Calculated properties

GGA-PBE gives rhombohedral SnMn$_{3}$N [R-3m] ((0001) plane strained biaxially by +1.5%) a lattice constant a of 5.647 Å, a lattice constant c of 7.024 Å, a density of 7.641 g/cm³, a mean distance to the nearest neighbour of 2.170 Å, a shortest distance from Sn to its first shell of neighbours of 2.823 Å and a longest distance from Sn to its first shell of neighbours of 2.853 Å.

GGA-PBE gives tetragonal TlZnScC$_{2}$ [P-4m2] a lattice constant a of 3.938 Å, a lattice constant c of 5.596 Å, a density of 6.481 g/cm³, a mean distance to the nearest neighbour of 2.305 Å, a shortest distance from Sc to its first shell of neighbours of 2.218 Å and a longest distance from Sc to its first shell of neighbours of 2.218 Å.